Calculated properties

1. RbCd₂BO₃Cl₂ (space group R32): DFT (r2SCAN) me* 0.53 m₀
2. GeSi₆C (space group R3m): GFN1-xTB (tight binding) DOS near EF (about ±0.2 eV) 0.095 states/eV per atom
3. LiFeO₃ (space group R-3): MACE-MPA-0+D3(BJ) (machine-learned potential) bulk modulus K 81 GPa
4. Li₂HgSe (space group Fm-3m): hybrid DFT (HSE06) ρ_calc 6.300 g/cm3, mean nearest-neighbour distance 2.929 angstrom, a 6.763 angstrom, ⟨dNN⟩ (Li site, 8-fold coordination) 2.929 angstrom